Calculated properties

crystal	space group	method	largest persistent d-electron local moment in the paramagnet [Bohr magnetons]	highest instantaneous on-site magnetic moment of the d electrons [Bohr magnetons]
Nb2WVS8	Pmm2	PBEsol+DMFT	0.336	1.813